Calculations on As2 Ga6 In1 P5 (space group R3m, No. 160) with hybrid DFT (HSE06) yield a theoretical direct band gap of 1.282 eV.